Simulation summary

1T-ZrTe2 (P-3m1) was studied in optB86b-vdW, where its atomic volume equals 30 Å^3/atom.
LaO(O₂) (Cmcm, #63) was studied in DFT-r2SCAN (remark: without LO-TO splitting), where its maximum zone-center phonon frequency (no LO-TO splitting) equals 1229 cm⁻¹.
Within DFT-r2SCAN, Ca₂Ge₃O₈ (C2/m, #12) is found to have a mean linear thermal expansion coefficient at 300 K within the full quasi-harmonic approximation (r2SCAN) of 8.2 10⁻⁶/K and an absolute ratio of negative- to positive-Grüneisen mode contributions to thermal expansion at 300 K, calculated with r²SCAN of 0.00 %.
Y₂Fe₂Si₂B (C2/m, #12) was studied in DFT-r2SCAN, where its atomic volume equals 16 Å^3/atom.
Within r2SCAN+rVV10, Ag₂TeSe₂ (C2/m, #12) is found to have a calculated density of 6.95 g/cm³, an energy relative to the most stable decomposition products of 86 meV per atom, an atomisation energy per atom of 2.85 eV per atom and a DOS(EF) of 0.21 per eV per atom.
Within DFT-r2SCAN, a LaN₂(201̄) slab (C2/c, #15) is found to have a surface energy of 1.1 J/m².
Ag₂HgSnTe₄ (I4̄2m, #121) was studied in r2SCAN+rVV10, where its phonon MFP at 50% of cumulative κL at 300 K from the Boltzmann transport equation with r2SCAN equals 26.8 nm and its 4-phonon to total scattering rate ratio for heat-carrying modes (phonon BTE, r2SCAN, 300 K) equals 40.6 %.
an In₄Te(501) slab (I4/m, #87) was studied in r2SCAN+rVV10, where its WF equals 4.3 eV.
Ag2ZnBr2Cl2 (Pmn21) was studied in r2SCAN+rVV10, where its magnetic moment per atom equals 0.0 Bohr magnetons per atom.
Cu2Ta4O11 (C2/c) was studied in DFT-r2SCAN, where its bulk modulus B0 equals 195 GPa.
Ba₄Zr₃O₁₀ (I4/mmm, #139) was studied in BSE on r2SCAN, where its O K-edge XLD equals 1.61 Mb and its BSE core-exciton binding energy of the first O K-edge peak equals 0.1 eV.
KIrSi (P4/nmm, #129) was studied in optB86b-vdW, where its magnetic moment per atom equals 0.0 Bohr magnetons per atom.
Within r2SCAN+rVV10, a Ca₄S₃(011̄8) slab (R3̄m, #166) is found to have a WF of 2.3 eV.
Within DFT-r2SCAN, AcOF (F4̄3m, #216) is found to have a bulk modulus B0 of 115 GPa.
Within r2SCAN, harmonic, Ca₃SiO₅ (P6₃mc, #186) is found to have a lowest optical phonon frequency ω_opt(Γ) in r2SCAN (< 0 if imaginary) of 56 cm⁻¹, a r2SCAN frequency of the highest-lying Γ phonon before the LO-TO correction of 921 cm⁻¹, a lowest phonon frequency at cell-doubling wave vectors from r2SCAN (negative values denote imaginary modes) of 81 cm⁻¹, a softest unstable phonon frequency calculated with the r2SCAN functional (negative, or 0 if there is none) of 0 cm⁻¹, a max. phonon freq. (r2SCAN) of 994 cm⁻¹ and a mean phonon wavenumber at the r²SCAN level of 384 cm⁻¹.
La₂Y₂As₃S (Cmmm, #65) was studied in DFT-r2SCAN, where its calculated density equals 5.58 g/cm³, its energy relative to the most stable decomposition products equals 70 meV per atom, its atomisation energy per atom equals 5.39 eV per atom and its DOS(EF) equals 0.24 per eV per atom.